Formula & Symmetry & System & Theory & Remark & Defect formation energy [eV] \\
\hline
Ir$_{4}$Mg$_{2}$SrSi$_{4}$ & I$\bar{4}$2m, no. 121 & neutral V$_{\mathrm{Mg}}$ center, 33-site supercell, all Δμ = 0 relative to the elemental phases & HSE06 & doubtful: it includes the strain energy of another functional's geometry & 2.22 \\
InFe$_{4}$Ta & F$\bar{4}$3m, no. 216 & neutral In$_{\mathrm{Ta}}$ center, 24-site supercell, all Δμ = 0 relative to the elemental phases & TPSS & doubtful: it includes the strain energy of another functional's geometry & 1.09 \\
NaBiTi2O6 & P4mm & neutral O interstitial, 30-atom cell, from the pure elements & TPSS & doubtful: it includes the strain energy of another functional's geometry & 0.82 \\
TaW$_{2}$VS$_{8}$ & P3m1, no. 156 & neutral O$_{\mathrm{i}}$ center, 36-site supercell, all Δμ = 0 relative to the elemental phases & rVV10 & - & 0.33 \\
pinchite (Hg$_{5}$O$_{4}$Cl$_{2}$) & - & neutral V$_{\mathrm{Hg}}$ center (site 3 of 3), 44-site supercell, all Δμ = 0 relative to the elemental phases & HSE06 & doubtful: it includes the strain energy of another functional's geometry & 4.06 \\
SnCu$_{8}$ & I4/mmm, no. 139 & neutral Sn$_{\mathrm{Cu}}$ center (next to 10 Cu and 2 Sn), Cu-rich limit, 27-atom supercell & r2SCAN+SOC & doubtful: it includes the strain energy of another functional's geometry & 0.96 \\
Mg2BiN & R-3m & neutral Bi interstitial, 28-atom cell, from the pure elements & SOGGA11 & doubtful: it includes the strain energy of another functional's geometry & 5.55 \\
ZrHf$_{4}$Se$_{5}$Te$_{5}$ & P3m1, no. 156 & neutral V$_{\mathrm{Se}}$ center (site 3 of 5), 45-site supercell, all Δμ = 0 relative to the elemental phases & r2SCAN+D3(BJ) & - & 3.69 \\
BaPbTi2O6 & Amm2 & neutral O vacancy (site 4 of 4), 30-atom cell, from the pure elements & HSE06 & doubtful: it includes the strain energy of another functional's geometry & 5.23 \\
B3P2Sb & P3m1 & neutral P vacancy (site 4 of 4), 48-atom cell, from the pure elements & HSE06 & doubtful: it includes the strain energy of another functional's geometry & 4.20 \\
La4Zr3O12 & R-3 & neutral La-on-Zr antisite (site 2 of 2), 38-atom cell, from the pure elements & MACE-MPA-0 (machine-learned potential) & - & 1.63 \\
WPtSrO$_{6}$ & P312, no. 149 & neutral He$_{\mathrm{i}}$ center, 27-site supercell, all Δμ = 0 relative to the elemental phases & r2SCAN & - & 0.46 \\